{"compound": "MgO5Zn4", "space_group": "#156", "method": "GGA-PBEsol", "effective mass of electrons [m_0]": 0.19}